First-principles data

| formula | symmetry | method | remark | E_form [eV atom⁻¹] |
|---|---|---|---|---|
| Cs₄PdPtTe₄ | C2/m, no. 12 | TPSS | - | -0.82 |
| Ca₄Mg₅Sc | P4/mmm, no. 123 | MACE-MPA-0 (machine-learned potential) | - | -0.06 |
| KCd₂F₅ | Immm, no. 71 | SevenNet-0 (machine-learned potential) | - | -2.31 |
| Hf₄TiW | Amm2, no. 38 | r²SCAN+SOC | - | 0.12 |
| Ti₄Ru₆Bi₂SbAs | Cm, no. 8 | PET-OMAD-S+D3(BJ) (machine-learned potential) | - | -0.38 |
| Pd₈Sn₃ | C2/m, no. 12 | PET-OMat-S (machine-learned potential) | - | -0.48 |
| BaNiCu₂ | R3̄m, no. 166 | HSE06 | doubtful: it includes the strain energy of another functional's geometry | 0.03 |
| CaMnF₆ | C2/m, no. 12 | PBEsol | - | -2.98 |
| W₂SnS₄Se₂ | Cm, no. 8 | PET-MAD-S 1.6+D3(BJ) (machine-learned potential) | - | -0.57 |
| Cu₂CdO₄ | I4₁/a, no. 88 | r2SCAN | - | -0.87 |
| ScBiSb₂S₆ | Cm, no. 8 | rev-vdW-DF2 | - | -0.73 |
| Al₂BP₂As | P3m1, no. 156 | LDA | doubtful: it includes the strain energy of another functional's geometry | -0.28 |